Simulation summary

PW91 gives tetragonal Zr₃BC₂ (#139) (P = 16 GPa) a density of states within about 0.2 eV of the Fermi level of 0.265 states/eV per atom. GGA-PBEsol predicts that hexagonal Ca₂Sn (#194) (in the Ca₂Ge lattice) has a density of states within about 0.2 eV of the Fermi level of 0.089 states/eV per atom. LAK predicts that hexagonal ZnSiN₂ (#187) (in the ZnGeN₂ lattice) has a density of states within about 0.2 eV of the Fermi level of 0.320 states/eV per atom and a mean Fermi velocity of 4.071 10⁵ m/s. LAK predicts that Fe2CoCu (P2/m) (+1.2% biaxial strain in the (001) plane) has a density of states within about 0.2 eV of the Fermi level of 0.638 states/eV per atom, a mean Fermi velocity of 3.854 10⁵ m/s, a spin polarisation near the Fermi level of -63.22 % and a largest spin moment on one atom of 2.981 μB. TPSS predicts that rhombohedral RhCo (#166) has a density of states within about 0.2 eV of the Fermi level of 1.405 states/eV per atom, a mean Fermi velocity of 3.710 10⁵ m/s, a spin polarisation near the Fermi level of -28.98 % and a largest spin moment on one atom of 1.824 μB. GGA-PBE predicts that cubic Nb (#229) has a density of states within about 0.2 eV of the Fermi level of 1.546 states/eV per atom and a mean Fermi velocity of 5.508 10⁵ m/s. rev-vdW-DF2 gives orthorhombic GaBNSb (#25) a density of states within about 0.2 eV of the Fermi level of 0.303 states/eV per atom. PBE+SOC gives orthorhombic Ti₂PdAu (#25) (+0.75% uniaxial strain parallel to [001]) a density of states within about 0.2 eV of the Fermi level of 1.143 states/eV per atom and a mean Fermi velocity of 2.575 10⁵ m/s. r²SCAN predicts that orthorhombic TiPtSi₂ (#31) (+1.5% biaxial strain parallel to (001)) has a density of states within about 0.2 eV of the Fermi level of 0.413 states/eV per atom. GGA-PBEsol predicts that hexagonal AgIn (#187) (-1% biaxial strain parallel to (112̄0)) has a density of states within about 0.2 eV of the Fermi level of 0.288 states/eV per atom, a mean Fermi velocity of 11.12 10⁵ m/s and a mean in-plane stress, positive in tension of -1.006 GPa. r²SCAN+rVV10 predicts that AlW3Mo4 (P2) (+2.4% shear strain between [010] and [100]) has a density of states within about 0.2 eV of the Fermi level of 0.512 states/eV per atom. vdW-DF-cx gives cubic Rb₂AgMnF₆ (#225) (uniaxial ε_[111] = +1.6%, ε_⊥ = 0) a density of states within about 0.2 eV of the Fermi level of 0.226 states/eV per atom, a spin polarisation near the Fermi level of 100 % and a largest spin moment on one atom of 3.662 μB.